First-principles data

Task: estimate the r2SCAN+rVV10 result for the reaction O-H* + BCl3 + NH3 → O-BCl2* + NH3·HCl (first ligand exchange) on α-cristobalite SiO2(101) with 4.9 single silanols per nm² (1.63 nm² cell) (remark: the saddle covers only a later part of the step).
Answer: B-O distance at the transition state (a bond that the reaction forms) 1.35 Å, O-H distance at the transition state (a bond that the reaction breaks) 2.71 Å and B-Cl distance at the transition state (a bond that the reaction breaks) 2.91 Å